DFT results

Task: estimate the r²SCAN+rVV10 result for the reaction GeH4(g) → GeH3* + H* (dissociative adsorption; GeH3 goes to the Si atom and H to the As atom) at the two atoms of one dimer (bare Si and bare As) on clean Si(001)-2×1 (2.36 nm² cell) (remark: this method missed its lab check on barriers; a lower path may exist; other bonds change too; the product isn't quite the equation's).
Answer: activation energy for the back reaction 0.58 eV

Q: What does DFT (r2SCAN) give for an ordered alloy with Sn on 1 of 16 Si sites in Si in Fd-3m (neutral Si15Sn cell of symmetry F-43m, in shear on (111) along [11-2], other stresses relaxed)?
A: The strain normal to the shear plane at 40.2% shear strain is -1.6 % and the strain normal to the shear plane at 42% shear strain is -1.6 %.

Task: estimate the optB88-vdW//rev-vdW-DF2 result for molecularly adsorbed 1,3-cyclohexadiene on Ir (211) (1.09 nm² cell, chd: 1,3-cyclohexadiene) (remark: not checked against measurements).
Answer: average binding energy per adsorbate at 0.9 per nm², with negative meaning bound -3.31 eV, average binding energy per adsorbate at 1.8 per nm², with negative meaning bound -3.25 eV and average binding energy per adsorbate at 2.7 per nm², with negative meaning bound -2.71 eV

Q: What does DFT (r2SCAN) give for antipolar orthorhombic (Pbca) ZrO2 with Gd on 6.25% of the cation sites and F on 3.12% of the anion sites (stress-free, one quasi-random Zr30Gd2O62F2 cell) (remark: not checked against measurements)?
A: The energy referenced to the polar Pca21 structure is -6.5 meV per formula unit.

Q: What does DFT (r2SCAN) give for CsCl-type RhAl(110) with a thin melt-quenched Al₂O₃ cap (layer atom density 50 per nm², sample mean (N = 2), simulation cell area 100 Å²) (remark: a learned potential made the layer)?
A: The ⟨d(Al–Al)⟩ for adsorbate–substrate bonds is 2.85 Å, the avg. Al-O bond length, deposit–substrate is 1.85 Å and the avg. Rh-Al bond length, deposit–substrate is 2.69 Å.

Task: estimate the transition-state theory on optB88-vdW//r²SCAN+rVV10 result for the reaction Mo(PhEt)2 → C16H19Mo* + H* (by C-H scission; Mo(PhEt)2 = bis(ethylbenzene)molybdenum) at a full inhibitor layer of acetic acid (bound by AcOH → C2H3O2* + ½ H2; 7.4 per nm²), less one molecule per cell, on W (110), bare (10 Pa gas pressure, 1.48 nm² cell) (remark: not checked against measurements; an unconfirmed saddle; assumes that the H is carried off; with estimated vibrations).
Answer: log10 of the net rate per site in s⁻¹ at 150 °C, ignoring competing reactions -17.1, log10 of the net rate per site in s⁻¹ at 250 °C, ignoring competing reactions -14.4 and log10 of the net rate per site in s⁻¹ at 350 °C, ignoring competing reactions -12.6

Task: estimate the binary-encounter-Bethe (BEB) theory on Hartree-Fock orbitals with an ωB97M-V threshold result for gaseous Mo(OH) (name: hydroxomolybdenum) (remark: not checked against measurements; Hartree-Fock's electronic state may differ from DFT's).
Answer: maximum total EI cross section 7.44 Å² and electron energy at the peak of the ionisation cross section 72 eV

Task: estimate the harmonic transition-state theory on optB88-vdW//rev-vdW-DF2 result for the reaction CH₂CH₂I* + O* → CH₂ICH* + OH* on the Ru(0001) surface (remark: the same calculation in rev-vdW-DF2 missed its lab check on barriers; only an estimate, as no saddle converged; a reactant or product has no intact minimum).
Answer: log10 of the reverse rate constant in s⁻¹ at 300 °C, per site at unit coverages 10.1

Task: estimate the DFT (r2SCAN) result for an O atom (neighbours Zn at 2.01 Å (which has 4 O), In at 2.08 Å (4 O), In at 2.19 Å (6 O), In at 2.20 Å (6 O); 4.0 Å from the defect) at an O vacancy holding one H (charge 0; as H on metal; the missing O was bonded to 1 In and 2 Zn; nearest metals Zn at 1.8 Å, Zn at 2.2 Å, Zn at 2.8 Å, In at 3.0 Å and Zn at 3.3 Å) in amorphous In-Ga-Zn oxide (In:Ga:Zn = 1:1:2) (remark: a learned potential made the glass; it may ionize in a larger cell; this form is never the stable one in HSE06).
Answer: s-like net spin within the atom's PAW radius 0.009 electrons and p-projected spin density integrated over the atomic PAW sphere 0.051 electrons

Task: estimate the PBE0-D3(BJ) result for the gas-phase reaction Al(CH3CH(CH2)CH3)3 → AlH(CH3CH(CH2)CH3)2 + CH3C(CH2)CH3 (remark: the same calculation in ωB97M-V missed its lab check).
Answer: reaction enthalpy ΔrH at T = 298 K 115.3 kJ mol⁻¹ and molar reaction entropy at 298 K, 1 bar 184 J/(mol K)

Task: estimate the DFT (r2SCAN) result for an Al atom (bonded to 6 O at 1.84 to 2.18 Å; 4.1 Å into the amorphous Al2O3 from the electrode's outer plane) in a stack of Al₂O₃ (amorphous) contacted on both sides by TiN(001) (remark: one small model of the interface; the stack has a lower, rebuilt form).
Answer: ground-state atoms-in-molecules (AIM) charge on Al 2.60 e and electron gain on the core-hole atom in bands within about 1 eV of the Fermi level 0.05

Q: What does r²SCAN molecular dynamics give for a lattice Ge atom given an initial recoil energy in germanium (Ge) in Fd3̄m, No. 227 (single 9.95 eV recoil event, 4 Ge nearest neighbours, 144-atom supercell at 0 K, initial velocity ~3° from [1̄1̄1̄] and 69° from the vector to one of those neighbours, aimed to miss the Ge atom 4.2 Å ahead by 2.1 Å)?
A: The distance between the recoiling atom and its original site 59.17 fs into the recoil is 2.49 Å, the distance between the recoiling atom and its original site 91.11 fs into the recoil is 3.24 Å, the distance between the recoiling atom and its original site 134.47 fs into the recoil is 3.77 Å, the distance between the recoiling atom and its original site 201.97 fs into the recoil is 4.38 Å, the distance between the recoiling atom and its original site 299.47 fs into the recoil is 5.30 Å and the distance between the recoiling atom and its original site 449.47 fs into the recoil is 4.99 Å.

Task: estimate the DFT-LDA result for wurtzite AlN with Sc on 25% of the cation sites, with the dopants filling adjacent basal planes in turn (stress-free, Al36Sc12N48 cell).
Answer: static dielectric tensor component ε11 = ε22 at constant strain (3 ∥ c) 9.72 and εzz (static, z ∥ c) at constant strain 10.94

Task: estimate the r²SCAN+rVV10 result for one Ir atom on free-standing graphene with a N-substituted C monovacancy (3 N atoms replacing the rim atoms) (remark: this method missed its lab check).
Answer: E_ads at the most favorable site, referenced to the isolated atom, positive for binding 4.12 eV, ETS (through-sheet penetration, free atom = 0) -1.89 eV, energy relative to bulk Ir at its deepest site 3.46 eV, E_f of the penetration transition state (μ_Ir = bulk Ir) 5.69 eV, energy relative to an adatom on the pristine sheet at its deepest site -2.93 eV and energy change from an adatom on the pristine sheet to the transition state for crossing the sheet -0.70 eV

Task: estimate the ωB97M-V/SMD//B3LYP-D4 result for the aqueous cleavage of the B-N bond of B(OH)2-NHSiH3 (a cluster model of SiBN) by water (3 further explicit waters, in pure water, an alternative to the lowest path found, associative path) (remark: this method missed its lab check).
Answer: ΔG‡(25 °C, largest rise from reactants or any earlier minimum) 87.6 kJ mol⁻¹

Q: What does hybrid DFT (HSE06) give for the (Al_Si–C_Si) defect complex in α-quartz silicon dioxide in P3₂21, No. 154 (charge +1, spin 1, about C1 symmetry, nucleus: Si with 4 O at 1.60 to 1.66 Å, 1.66 Å from the atom with the most spin)?
A: The spin density integrated over the atom's Voronoi cell is -0.004 electrons, the spin-up minus spin-down s occupation in the atom's PAW sphere is -0.004 electrons, the p-projected spin magnetization within the atom's PAW sphere is -0.009 electrons and the atomic d spin population ρd (PAW sphere) is 0.002 electrons.

Task: estimate the transition-state theory on optB88-vdW//r²SCAN+rVV10 result for W(CO)6 adsorbed on a full inhibitor layer of aniline (bound by aniline + OH* → C6H6N* + H2O; 4.5 per nm²) on amorphous Al₂O₃ surface bearing 7.2 OH groups per nm² (10 Pa gas pressure, 1.11 nm² cell) (remark: not checked against measurements; one patch of a glass that a learned potential made; the slab has a lower form; with estimated vibrations).
Answer: log10 θeq of the intact molecule at 250 °C, neglecting reactions -8.9

Q: What does ωB97M-V//ωB97X-D3(BJ) give for gaseous SnOBr2 (name: dibromooxotin) (remark: not checked against measurements)?
A: The ionization energy without geometry relaxation is 9.91 eV, the adiabatic IE is 9.44 eV, the vertical electron affinity (VEA) is 1.75 eV and the adiabatic electron affinity (AEA) is 3.06 eV.

Q: What does rev-vdW-DF2 give for Br/HfN(100) adlayer system with atomic Br on the mixed Hf/N termination (lateral cell area: 1.03 nm²) (remark: a forced packing, past saturation; the program warned about an electronic state)?
A: The eΦ at an adsorbate coverage of 9.7 per nm² is 5.22 eV and the mean atoms-in-molecules (Bader) net charge per adsorbate at 9.7 per square nanometre is -0.53 e.

Q: What does r²SCAN+rVV10 give for a Br atom (bonded to Hf) of intact adsorbed HfBr4 on HfO₂(1̄11) (monoclinic, hydroxylated, 2.3 terminal OH nm⁻² + 2.3 bridging OH nm⁻²) (at a coverage of 0.76/nm²) (remark: at best metastable, as a reacted form is lower; a bond of the surface opens)?
A: The bromine–hafnium bond length is 2.53 Å and the vertical distance above the highest heavy atom of the adsorbate-free surface is 2.9 Å.

Q: What does DLPNO-CCSD(T)/CBS//B3LYP-D4 plus ωB97M-V/SMD solvation give for the water-induced splitting of the Si–N linkage of SiF₃-N(SiH₃)₂ (a molecular model of silicon nitride) in aqueous media (+3 explicit H2O, pure H2O, associative, not the lowest path found) (remark: this method missed its lab check; ωB97M-V's Si-N barriers are far below those from measured etch rates)?
A: The ΔG‡(25 °C, largest rise from reactants or any earlier minimum) is 45.9 kJ mol⁻¹.

Q: What does harmonic transition-state theory on RPBE//rev-vdW-DF2 give for the reaction Mo(PhEt)2* + O* → Mo(cyclo[C(CHCH3)CHCHCHCHCH])(PhEt)* + OH* on Mo(110) precovered with 4.6 O per nm² (1.75 nm² cell, PhEt: ethylbenzene) (remark: may be too fast, as any rise to the separated fragments isn't counted)?
A: The log10(kf/s⁻¹) at 200 °C, per site at unit coverages is -4.4, the log10(kf/s⁻¹) at 300 °C, per site at unit coverages is -1.4 and the log10(kf/s⁻¹) at 400 °C, per site at unit coverages is 0.7.

Q: What does ωB97M-V//ωB97X-D3(BJ) give for the gas-phase ion-pair formation e⁻ + SiCl2(NHtBu) → SiCl(NHtBu)⁺ + Cl⁻ + e⁻ (remark: not checked against measurements)?
A: The thermodynamic threshold (T = 0 K) is 7.50 eV.

Q: What does DFT (r2SCAN) give for a Zn atom (bonded to 4 O; 3.07 Å from the defect) at an O vacancy (charge +2; the missing O was bonded to 1 In, 1 Ga and 1 Zn; nearest metals In at 1.8 Å, Zn at 2.1 Å, Ga at 2.5 Å, Zn at 2.8 Å and Zn at 3.1 Å) in amorphous InGaZnO4 of low density (5.24 g/cm³) (remark: not checked against measurements; a learned potential made the glass; includes a lasting rearrangement of the glass; without the cell's charged background, about 0.2 eV higher per unit of positive charge; with the core hole its sign may differ)?
A: The Zn 1s binding energy shift in the initial-state approximation, relative to the Zn mean in the pristine film is 0.17 eV and the initial-state contribution to the Zn 1s binding energy shift, referenced to the same atom with no defect present is 0.12 eV.